DFT results

the reaction RuCl2(CO)3* → RuCl2(CO)2* + CO* on Ru/Si-terminated CsCl-type RuSi(110) precovered with 6.2 CH3 per nm², 0.97 nm² cell by harmonic transition-state theory on rev-vdW-DF2 (remark: this method missed its lab check on clean surfaces' barriers; the surface itself rearranges; the layer rearranges into a higher form than its reference, and a lower one may exist; an adsorbed state may be short-lived; may be too fast, as any rise to the separated fragments isn't counted) => decadic logarithm of the forward rate coefficient in s⁻¹ at 200 °C 6.1, decadic logarithm of the forward rate coefficient in s⁻¹ at 300 °C 7.2, decadic logarithm of the forward rate coefficient in s⁻¹ at 400 °C 8.1
Ni(CH$_{2}$CHCH$_{2}$)$_{2}$ (g) + 3 N$_{2}$H$_{4}$ (g) = Ni (s) + 6 HCN (g) + 8 H$_{2}$ (g) by rev-vdW-DF2 (remark: this method missed its lab check, putting depositions too far uphill) => E$_{elec}$(products) − E$_{elec}$(reactants) 6.26 eV, Gibbs free energy change at 200 °C for gaseous reactants and products each at 1 bar -2.24 eV, Gibbs free energy change at 300 °C for gaseous reactants and products each at 1 bar -3.59 eV, Gibbs free energy change at 400 °C for gaseous reactants and products each at 1 bar -4.97 eV
reaction Ru(tmm)(CO)3* → Ru(CO)3* + tmm* on Ru(10-15) precovered with 8.9 CO per nm², 1.69 nm² cell, tmm: trimethylenemethane by r²SCAN+rVV10//rev-vdW-DF2 (remark: the same calculation in rev-vdW-DF2 missed its lab check on clean surfaces' barriers; the saddle has no imaginary mode on a rigid slab) => apparent activation barrier, referenced to the gas-phase reactant -2.81 eV
GaN(0001) surface with 3/4 ML NH$_{2}$ and 1/4 ML NH$_{3}$ atop the surface Ga atoms, etch step *Ga + *NH2 + HBr(g) → *Ga-Br + NH3(g) (HBr turning NH2 into NH3), 1.05 nm^2 surface supercell by ωB97M-V//r²SCAN+rVV10 (remark: not checked against measurements; the polar slab has an unscreened field) => energy of reaction at the most favorable site found, from isolated reactants to desorbed products -1.29 eV, reaction energy from the separated reactants to the adsorbed products, before desorption -0.74 eV
Si vacancy near the SiO$_{2}$/Si$_{0.75}$Ge$_{0.25}$(001) interface (Si$_{0.75}$Ge$_{0.25}$ strained to Si), 2.2 Å into Si$_{0.75}$Ge$_{0.25}$ from interface 1, local environment 1 Ge + 3 Si by TASK (remark: one site in one model; includes a wider rearrangement of the stack; the carrier is trapped on other atoms nearby; its rebonding leaves an atom further out short of a bond; not converged with the cell's size; the same calculation in HSE06 missed its lab check) => U_eff (q = -1) 0.54 eV
a-InGaZnO$_{4}$ cooled at a rate of 3 × 10¹² K/s, O atom (bonded to 2 In, 1 Ga and 1 Zn; 3.85 Å from the defect) at an O vacancy with one H 2.4 Å away (charge -1; as H on metal; the missing O was bonded to 2 Ga and 1 Zn; the metals nearest to the vacant site are Zn at 1.4 Å, Ga at 1.4 Å, Ga at 2.0 Å, Zn at 3.4 Å and Zn at 3.7 Å) by r²SCAN (remark: such values missed their lab check; a learned potential made the glass; it may ionize in a larger cell; metals trap two of the electrons, and in HSE06 such forms are almost never as stable as charge +1) => C_Q(¹⁷O) 1.75 MHz, EFG tensor asymmetry 0.79
one F atom replacing one O atom in amorphous In-Ga oxide (In:Ga atomic ratio 1:1), at the oxygen site bound to gallium at 1.82 and 2.01 Å and to indium at 2.16 and 2.20 Å prior to defect formation by r²SCAN (remark: a learned potential made the glass; not checked against measurements; one site in one model) => Fermi level, counted upwards from the conduction band minimum, at which the ion takes two electrons and parts into a neutral O vacancy and a distant ion (charge +1) 0.62 eV
In-Ga-O in the amorphous phase (In:Ga at. ratio 2:1), O atom (bonded to 2 In and 1 Ga; 3.31 Å from the defect) at interstitial H (charge -1; as a hydroxyl; nearest metals In at 2.5 Å, In at 2.6 Å, In at 2.7 Å, Ga at 2.8 Å and Ga at 3.1 Å) by HSE06 on r²SCAN geometries (remark: such values missed their lab check; a learned potential made the glass; metals trap two of the electrons, and in HSE06 such forms are almost never as stable as charge +1; includes a lasting rearrangement of the glass) => C_Q(¹⁷O) 5.95 MHz
fluorinated monoclinic HfO$_{2}$(-111) surface at a F coverage of 18.3 nm⁻², reaction Hf(OH)3* + F* + H2O(g) → Hf(OH)4* + HF(g) at a top Hf atom (originally bonded to 6 F; already out on the surface, 6.3 Å from its lattice site), rebuilt surface geometry, in-plane cell area 1.31 nm² by ωB97M-V//r²SCAN+rVV10 (remark: not checked against measurements; a state is an ion pair, not a neutral adsorbed molecule; a state may be metastable; includes a rearrangement of the surface; the surface has many rebuilt forms, and lower ones may exist; the surface is metastable, as it has a lower form) => ΔE$_{rxn}$ for the ligand-uptake step 0.14 eV
SiH$_{2}$-Si bond along an edge of a ten-atom silicon cage with H caps, as on Si(100), under aqueous H$_{2}$O$_{2}$/HF oxidation, extra explicit H2O: 3, etchant: 1 M and preassociated, oxidation: single-step by r²SCAN-D4/SMD//B3LYP-D4 (remark: this method missed its lab check) => ΔG$_{RC}$ relative to isolated reactants (T = 25 °C) 29.6 kJ mol⁻¹, transition-state Gibbs free energy relative to separated reactants, formation of 2 Si-O bonds with Si-Si and O-O cleavage and 4 H transfers at 25 °C 82.9 kJ mol⁻¹, ΔG of the product complex vs. separated reactants (25 °C) -432.8 kJ mol⁻¹
the aqueous cleavage of the Ge-O bond of GeH(SiH3)2-OH (a cluster model of SiGe) by water, 3 further explicit waters, in pure water, associative path by PBE0-D3(BJ)/SMD//B3LYP-D4 (remark: this method missed its lab check) => ΔG$_{RC}$ relative to isolated reactants (T = 25 °C) 10.3 kJ mol⁻¹, Gibbs free energy of the intermediate (adduct) relative to the separated reactants at 25 °C 100.5 kJ mol⁻¹, ΔG of the product complex vs. separated reactants (25 °C) 13.1 kJ mol⁻¹
(101) surface of α-cristobalite SiO$_{2}$ with 4.9 Q³ silanols/nm², band of the bend of OH bonded to Ru and Si (one mode per cell) at the reacting site after the step O-Ru(C5H5)(CO)2* + H2O → O-Ru(OH)(CO)2* + CpH (earlier: RuCpEt(CO)2 binds at O-H and loses Et as C2H6), supercell cross-section 1.6 nm² by GGA-PBEsol (remark: such values missed their lab check in r2SCAN+rVV10; the product may have lower forms) => vibrational frequency in the harmonic approximation 1048 cm⁻¹